First-principles data

[HSE06-D3(BJ)//r2SCAN+rVV10] methyl-functionalized amorphous SiO2 (model of SiOCH) with 2.8 Si-CH3/nm² and 1.4 OH/nm², reaction O-H* + PH3 → O-PH2* + H2, slab cell with a surface area of 1.45 nm² (remark: r2SCAN+rVV10 missed its lab check on barriers; one patch of a glass that a learned potential made; the slab may have a lower form): activation barrier from the adsorbed state = 3.16 eV, energy of the transition state with respect to the separated reactants = 2.65 eV
[RPBE//r2SCAN+rVV10] dimerized Si0.5Ge0.5(100)-(2×1) with all dimer atoms singly capped by chlorine, etch step (*Ge)(*Si)GeCl2 + HCl(g) → (*Si)GeCl3 + *GeH (HCl breaking the Ge-Ge back bond; once the site has reacted with 1 Cl2), at the Ge that starts bonded to Cl at 2.18, Cl at 2.27, Si at 2.44 and Ge at 2.52 Å, whose 2.52 Å bond breaks, 1.22 nm² cell (remark: r2SCAN+rVV10 missed its lab check on barriers; includes the strain of a crowded layer; one random arrangement of the alloy): activation energy from the adsorbed state = 1.72 eV, energy of the transition state with respect to the infinitely separated reactants = 1.79 eV, energy barrier for the reverse reaction = 1.29 eV, overall activation energy (maximum energy increase from any state to any subsequent state) = 1.79 eV
[r2SCAN+rVV10] β-Si3N4(0001) slab covered with 6.0 F/nm² and 6.0 NH/nm², etch step (*N)2(*NH)SiF + CHF3(g) → (*N)2SiF2···*NH(CHF2) (CHF3 adding across the Si-N back bond (to *NH)), 1.50 nm² slab model (remark: this method missed its lab check on barriers): activation energy from the adsorbed state = 3.65 eV, energy of the transition state with respect to the infinitely separated reactants = 3.30 eV, energy barrier for the reverse reaction = 0.50 eV, overall activation energy (maximum energy increase from any state to any subsequent state) = 3.65 eV
[HSE06-D3(BJ)//r2SCAN+rVV10 with a CCSD(T) cluster correction] H/Si(110) at a coverage of one H on every top-layer Si atom, etch step (*Si)(*SiH)2SiCl + HCl(g) → (*Si)(*SiH)SiCl2 + *SiH2 (HCl breaking the Si-Si chain bond), 1.25 nm² slab model (remark: r2SCAN+rVV10 missed its lab check on barriers): activation energy from the adsorbed state = 2.29 eV, energy of the transition state with respect to the infinitely separated reactants = 2.11 eV, energy barrier for the reverse reaction = 1.22 eV